First-principles data

formula, system, method, remark, quadrupole coupling C_Q of ¹¹⁵In [MHz]
a-InZnO (In:Zn = 1:5), "In atom (bonded to 6 O; 2.86 Å from the defect) at interstitial H (charge -1; as a hydroxyl; nearest metals Zn at 2.4 Å, Zn at 2.4 Å, Zn at 2.6 Å, Zn at 2.8 Å and In at 2.9 Å)", HSE06 on r2SCAN geometries, "such values missed their lab check, which had only other elements; a learned potential made the glass; it may ionize in a larger cell; metals trap two of the electrons, and in HSE06 such forms are almost never as stable as charge +1", -66